DFT results

We ran MACE-MPA-0+D3(BJ) (machine-learned potential) on a neutral Sb-on-In antisite (Sb_In) (site 3 of 3) in In3AlPSb3 (space group Pmm2) (32-atom cell, from the pure elements) and found that its ΔE_f is 1.08 eV.

When a substitutional P impurity at the Se site (P_Se) (next to 2 Cd and 2 Hg) in Cd2HgSe2Te (space group Cm) (1 in 12) is calculated with HSE, the computed largest energy gap near the Fermi level is 0.776 eV and the computed gap between the highest occupied and lowest unoccupied levels is 0.000 eV.

We ran GGA-PBEsol on Mo3Co (space group Pm-3n) and found that its density of states within about 0.4 eV of the Fermi energy is 1.103 states/eV per atom, its spin polarization near the Fermi level is -16.05 % and its maximum site-projected spin moment is 1.055 μB.

We ran B3LYP on ordered Ge0.5Si0.5O2 (space group P-421m) and found that its computed largest energy gap near the Fermi level is 5.442 eV and its computed gap between the highest occupied and lowest unoccupied levels is 5.442 eV.

We ran r²SCAN on La2CuZn4Al3 (space group P-4m2) and found that its a is 4.344 Å and its unit-cell edge length c is 10.37 Å.

We ran OFR2 on the (0 1 0) surface plane of Sc5SeS5 (space group P-1) (10.9 Å film) (remark: doubtful: it includes the strain energy of another functional's geometry) and found that its surface energy per unit area is 1.58 J m⁻².

When the (0 1 0) surface plane of LaPdGaAl2 (space group Imm2) (8.7 Å film) is calculated with HSE, the computed band gap E_g is 0.00 eV.

We ran HSE06+D3(BJ) on a 2D form of Hf2Sn3Se10 (space group C2/m) (2 layers) (remark: doubtful) and found that its CBM depth below vacuum is 5.97 eV.